We ran optB88-vdW on Cd2STe [R3m] (at 1.5 GPa) and found that its average volume per atom is 29.7 Å^3/atom.
When Na3LiZn2S4 [Imm2, orthorhombic] (under 20 GPa pressure) is calculated with PBEsol, the average volume per atom is 14.5 Å^3/atom.
When a nanosheet of Hf2ZrS4Se2 (uniaxial strain of +0.8% parallel to the shortest primitive vector) is calculated with PET-OMat-S (machine-learned potential), the E(ε) − E(0) is 0.526 meV per atom and the in-plane uniaxial stress (+ tensile, − compressive) is 0.532 N/m.
We ran GFN1-xTB (tight binding) on ZrSi3C4 [P3m1, trigonal] and found that its lowest optical phonon frequency at Γ (imaginary shown as negative) is 63.98 cm-1.